First-principles data

orthorhombic Hf1 Te5 (space group Cmcm, #63), n-type carriers
functional: HSE06+SOC
Seebeck coefficient at 600 K (doping 1e+18 per cm³): -95 μV/K
Seebeck coefficient at 600 K (doping 1e+19 per cm³): -166 μV/K
Seebeck coefficient at 600 K (doping 1e+20 per cm³): -230 μV/K
Seebeck coefficient at 600 K (doping 1e+21 per cm³): -91 μV/K

BaPt(PO4)2 (space group C2/m), holes
functional: r2SCAN+SOC
Seebeck coefficient at 600 K (doping 1e+18 per cm³): 745 μV/K
Seebeck coefficient at 600 K (doping 1e+19 per cm³): 546 μV/K
Seebeck coefficient at 600 K (doping 1e+20 per cm³): 348 μV/K
Seebeck coefficient at 600 K (doping 1e+21 per cm³): 154 μV/K

rhombohedral In1 S2 Y1 (space group R3m, #160), n-type carriers
functional: HSE06+SOC
Seebeck coefficient at 600 K (doping 1e+18 per cm³): -711 μV/K
Seebeck coefficient at 600 K (doping 1e+19 per cm³): -513 μV/K
Seebeck coefficient at 600 K (doping 1e+20 per cm³): -321 μV/K
Seebeck coefficient at 600 K (doping 1e+21 per cm³): -154 μV/K

orthorhombic O3 W1 (space group Pbcm, #57), n-type carriers
functional: HSE06+SOC
Seebeck coefficient at 600 K (doping 1e+18 per cm³): -596 μV/K
Seebeck coefficient at 600 K (doping 1e+19 per cm³): -398 μV/K
Seebeck coefficient at 600 K (doping 1e+20 per cm³): -205 μV/K
Seebeck coefficient at 600 K (doping 1e+21 per cm³): -45 μV/K

monoclinic S2 Sb1 (space group C2/m, #12), n-type carriers
functional: HSE06+SOC
Seebeck coefficient at 600 K (doping 1e+18 per cm³): -596 μV/K
Seebeck coefficient at 600 K (doping 1e+19 per cm³): -398 μV/K
Seebeck coefficient at 600 K (doping 1e+20 per cm³): -201 μV/K
Seebeck coefficient at 600 K (doping 1e+21 per cm³): -60 μV/K

δ-Y2Si2O7 (space group Pnma, #62), p-type conduction
functional: HSE06+SOC
Seebeck coefficient at 600 K (doping 1e+18 per cm³): 753 μV/K
Seebeck coefficient at 600 K (doping 1e+19 per cm³): 555 μV/K
Seebeck coefficient at 600 K (doping 1e+20 per cm³): 356 μV/K
Seebeck coefficient at 600 K (doping 1e+21 per cm³): 155 μV/K

orthorhombic Mg1 O4 Se1 (space group Cmcm, #63), n-type carriers
functional: r2SCAN+SOC
Seebeck coefficient at 600 K (doping 1e+18 per cm³): -502 μV/K
Seebeck coefficient at 600 K (doping 1e+19 per cm³): -306 μV/K
Seebeck coefficient at 600 K (doping 1e+20 per cm³): -131 μV/K

monoclinic Ba1 Ga1 Ge1 N1 Sr1 (space group P2_1/m, #11), n-type carriers
functional: HSE06+SOC
Seebeck coefficient at 600 K (doping 1e+18 per cm³): 37 μV/K
Seebeck coefficient at 600 K (doping 1e+19 per cm³): -324 μV/K
Seebeck coefficient at 600 K (doping 1e+20 per cm³): -188 μV/K
Seebeck coefficient at 600 K (doping 1e+21 per cm³): -53 μV/K

hexagonal Ca1 Ga1 Ge1 (space group P6_3/mmc, #194), n-type carriers
functional: r2SCAN+SOC
remark: The undoped crystal's own electrons and holes change the coefficient by 10 μV/K or more up to 10²¹ per cm³ at 300 K, up to 10²¹ at 600 K and up to 10²¹ at 900 K, and the second set's often at heavier doping and lower temperature too. Those values hang on the overlap, and on giving electrons and holes the same relaxation time. r2SCAN can close a real gap. HSE06 gives these bands no gap
Seebeck coefficient at 600 K (doping 1e+18 per cm³): -34 μV/K
Seebeck coefficient at 600 K (doping 1e+19 per cm³): -34 μV/K
Seebeck coefficient at 600 K (doping 1e+20 per cm³): -34 μV/K
Seebeck coefficient at 600 K (doping 1e+21 per cm³): -32 μV/K

trigonal Ag1 F6 Ta1 (space group P-31c, #163), p-type conduction
functional: HSE06+SOC
remark: The holes are so heavy that they may hop rather than move in bands, which the calculation assumes
Seebeck coefficient at 600 K (doping 1e+18 per cm³): 852 μV/K
Seebeck coefficient at 600 K (doping 1e+19 per cm³): 654 μV/K
Seebeck coefficient at 600 K (doping 1e+20 per cm³): 455 μV/K
Seebeck coefficient at 600 K (doping 1e+21 per cm³): 256 μV/K

monoclinic Ga2S3 (space group Cc, #9), p-type conduction
functional: HSE06+SOC
Seebeck coefficient at 600 K (doping 1e+18 per cm³): 692 μV/K
Seebeck coefficient at 600 K (doping 1e+19 per cm³): 493 μV/K
Seebeck coefficient at 600 K (doping 1e+20 per cm³): 298 μV/K
Seebeck coefficient at 600 K (doping 1e+21 per cm³): 122 μV/K

monoclinic As2 Te5 (space group C2/m, #12), p-type conduction
functional: r2SCAN+SOC
remark: The undoped crystal's own electrons and holes change the coefficient by 10 μV/K or more up to 10²⁰ per cm³ at 300 K, up to 10²⁰ at 600 K and up to 10²¹ at 900 K, and the second set's often at heavier doping and lower temperature too. Those values, of which some even have their sign reversed, hang on the overlap, and on giving electrons and holes the same relaxation time. r2SCAN can close a real gap. HSE06 gives these bands no gap
Seebeck coefficient at 600 K (doping 1e+18 per cm³): -3 μV/K
Seebeck coefficient at 600 K (doping 1e+19 per cm³): 5 μV/K
Seebeck coefficient at 600 K (doping 1e+20 per cm³): 62 μV/K
Seebeck coefficient at 600 K (doping 1e+21 per cm³): 67 μV/K

tetragonal LaOF, p-type conduction
functional: HSE06+SOC
Seebeck coefficient at 600 K (doping 1e+18 per cm³): 827 μV/K
Seebeck coefficient at 600 K (doping 1e+19 per cm³): 628 μV/K
Seebeck coefficient at 600 K (doping 1e+20 per cm³): 430 μV/K
Seebeck coefficient at 600 K (doping 1e+21 per cm³): 233 μV/K

triclinic Mg4 N4 Ti1 (space group P-1, #2), p-type conduction
functional: r2SCAN+SOC
Seebeck coefficient at 600 K (doping 1e+18 per cm³): 779 μV/K
Seebeck coefficient at 600 K (doping 1e+19 per cm³): 581 μV/K
Seebeck coefficient at 600 K (doping 1e+20 per cm³): 383 μV/K
Seebeck coefficient at 600 K (doping 1e+21 per cm³): 189 μV/K

GaSnF5 (space group C2/c), holes
functional: HSE06+SOC
Seebeck coefficient at 600 K (doping 1e+18 per cm³): 806 μV/K
Seebeck coefficient at 600 K (doping 1e+19 per cm³): 607 μV/K
Seebeck coefficient at 600 K (doping 1e+20 per cm³): 408 μV/K
Seebeck coefficient at 600 K (doping 1e+21 per cm³): 207 μV/K

TmCuSn (space group P63/mmc), holes
functional: HSE06 hybrid DFT
Seebeck coefficient at 600 K (doping 1e+18 per cm³): -4 μV/K
Seebeck coefficient at 600 K (doping 1e+19 per cm³): -4 μV/K
Seebeck coefficient at 600 K (doping 1e+20 per cm³): -5 μV/K
Seebeck coefficient at 600 K (doping 1e+21 per cm³): -6 μV/K